With the RPA on a reaction (on r2SCAN's orbitals, with some energies from r2SCAN+rVV10), we obtain for RbInTe2 (rubidium indium telluride) (space group I4/mcm, tetragonal) (remark: with the correction of another form of a product) a −ΔE_RPA for O2 uptake of 4.45 eV per molecule.
With AMSET (on r2SCAN's bands), we obtain for Bi3InSe6 (bismuth indium selenide) (space group Pm, monoclinic) (light: 638, lifetime: 1, gap: HSE06, bands: semilocal) a μn in the cell of 62.5 cm²/Vs and a hole drift mobility in the PV cell of 65.5 cm²/Vs.
With HSEsol, we obtain for In2GeTe4 (space group I-4, tetragonal) a volume per atom of 35.5 A^3/atom.
With r2SCAN, we obtain for the (10-11) surface plane of Hf-Zn-Ga compound HfZn3Ga3 (space group R-3m, rhombohedral) a γ_surf of 1.28 J m⁻².
Calculations on Y2Ru2O7 (space group Fd-3m) (double counting: following, bands: r2scan, kelvin: 600) with r2SCAN+DMFT at 600 K with no U on the anions yield a DMFT magnetic-ion character of the band-edge states (lesser of the two edge values, 0 if there is no gap or a broad band defines it) of 0.00 %.
Calculations on the (0001) surface plane of Ca-Al compound Ca5Al9 (space group R-3m, rhombohedral) with r2SCAN yield a γ_surf of 0.70 J m⁻².
Calculations on Li8Bi2Te (lithium bismuth telluride) (space group Immm, orthorhombic) with r2SCAN yield a theoretical density of 4.49 g/cm^3, a ΔE vs. competing phases of 23 meV/atom and a cohesion energy of 2.53 eV/atom.
Calculations on benitoite-type KCaP3O9 with diffusion Monte Carlo on cohesion (with LDA's fixed nodes) yield a diffusion Monte Carlo cohesive energy of 5.34 eV/atom.
Calculations on Be2SnGeAs4 (space group I-4) with a photovoltaic cell's simulation (drift-diffusion, with HSE06's gap and AMSET on r2SCAN's bands) yield a η_cell under solar irradiation of 7.17 %, a fill factor (FF) under sunlight of 69 %, a short-circuit current per unit incident power under solar illumination of 221 mA/W and an open-circuit photovoltage under sunlight of 0.47 V.
With diffusion Monte Carlo on cohesion (with LDA's fixed nodes, against r2SCAN), we obtain for AsSe2 (space group C2, monoclinic) a DMC correction to E_coh of 0.05 eV/atom.
With r2SCAN+rVV10, we obtain for In2Te2Se (space group Cc, monoclinic) a shear modulus of 13 GPa and a tensile modulus of 32 GPa.
Calculations on CePd2GaSi (space group P4/nmm) with r2SCAN yield a theoretical density of 8.12 g/cm^3, a ΔE vs. competing phases of -14 meV/atom, a cohesion energy of 4.84 eV/atom and a Fermi-level density of states of 0.68 per eV per atom.
Calculations on the Th-Ir-Bi compound ThIrBi (space group F-43m, cubic) with the relaxation of a second structure type (r2SCAN) yield a change in DFT band gap on transformation to the ZrBeSi-type structure of 0.00 eV and a relative volume change on going to the ZrBeSi-type phase of -6.3 %.
With r2SCAN, we obtain for the (0001) surface plane of SrCa2MgSi2O8 (space group P-3, trigonal) a γ_surf of 1.35 J m⁻².
Calculations on HfWO4 (hafnium tungsten oxide) (space group P-1, triclinic) with r2SCAN yield an enthalpy of formation of -2.84 eV/atom.
With r2SCAN, we obtain for Sr2Ru2O7 (strontium ruthenium oxide) (space group Fd-3m, cubic) a shear modulus of 87 GPa and a tensile modulus of 222 GPa.